A slab cut parallel to the (100) plane of RhHfSi (t ≈ 13 Å, outermost Hf atoms replaced with Ti) was studied in DFT-r2SCAN, where its work function equals 3.1 eV. The (110) face of Bi2Ni (space group Pa-3, no. 205) (6.9 Å thin film) was studied in DFT-r2SCAN, where its work function equals 4.1 eV. The (100) face of PtTa5 (space group C2/m, no. 12) (19.3 Å thin film) was studied in r2SCAN+SOC, where its work function equals 4.1 eV. Within DFT (LDA), the (100) face of BiBa2 (space group I4/mmm, no. 139) (10.4 Å thin film) is found to have a work function of 0.9 eV. Within DFT-PBEsol, the (11-20) face of NiCo2Si3 (space group P-3m1, no. 164) (7.8 Å thin film) is found to have a work function of 4.9 eV. The (001) face of NiY2N2 (space group I4/mmm, no. 139) (11.9 Å thin film) was studied in r2SCAN+rVV10, where its work function equals 2.5 eV. The (110) face of Al2AuSc3 (space group P4/mmm, no. 123) (4.8 Å thin film) was studied in HLE17, where its work function equals 3.6 eV. The (100) face of SnNiRhLaAs (space group P4/nmm, no. 129) (4.3 Å thin film) was studied in DFT (LDA), where its work function equals 4.2 eV. The (100) face of TiLaGe (space group P4/nmm, no. 129) (8.2 Å thin film) was studied in DFT-r2SCAN (remark: doubtful), where its work function equals 2.9 eV. Within DFT-HSE06, the (010) surface of HfTi2VO8 (space group Immm) (9.8 Å film) (remark: doubtful: the run may have ended in a false, metastable or unconverged electronic or spin state) is found to have a work function of 5.7 eV. Within DFT-r2SCAN, a (0001) film of CoNi2 (about 12 Å thick ({111} on the underlying cubic axes)) is found to have a work function of 4.7 eV. The (100) surface of Mo2CoNi (space group I4/mmm) (5.5 Å film) was studied in DFT-r2SCAN, where its work function equals 4.3 eV. Within DFT-PBEsol, the (010) face of Sn2AgAs3 (space group Cc, no. 9) (12.8 Å thin film) is found to have a work function of 4.6 eV. Within DFT-r2SCAN, the (11-20) face of Al4AgNi3 (space group R3m, no. 160) (6.8 Å thin film) (remark: doubtful) is found to have a work function of 4.2 eV. Within vdW-DF-C09, a free-standing 2D crystal of W3Ta2S10 (space group Cm, no. 8) (2 monolayers) is found to have a work function of 6.0 eV. Within GAM, a slab cut parallel to the (110) plane of Pd2Sc3Mg (t ≈ 12 Å, outermost Mg atoms replaced with Li) is found to have a work function of 3.3 eV. Within r2SCAN+rVV10, the (110) surface of CoNiAs (space group F-43m) (9.5 Å film) is found to have a work function of 4.8 eV. Within optB88-vdW, the (110) face of AlHfC2 (space group P4/mmm, no. 123) (11.3 Å thin film) is found to have a work function of 4.4 eV. Within DFT-r2SCAN, the (100) face of Ga2Ni2Ca (space group P4/nmm, no. 129) (6.2 Å thin film) is found to have a work function of 3.9 eV. The (110) face of CoMgAs (space group Pnma, no. 62) (10.1 Å thin film) was studied in DFT (LDA), where its work function equals 4.0 eV. The (010) surface of Y6Bi5Te (space group C2/m) (13.2 Å film) was studied in DFT-PBEsol, where its work function equals 3.8 eV. The (010) face of MoW2Nb2 (space group Fmm2, no. 42) (9.0 Å thin film) was studied in DFT-HSE06, where its work function equals 4.7 eV. The (010) face of AuFeSb4 (space group P2_1/c, no. 14) (9.6 Å thin film) was studied in DFT-HSE06, where its work function equals 4.5 eV. Within DFT-HSE06, the (10-10) face of Au2Nb (space group P6/mmm, no. 191) (16.0 Å thin film) (remark: doubtful) is found to have a work function of 5.3 eV.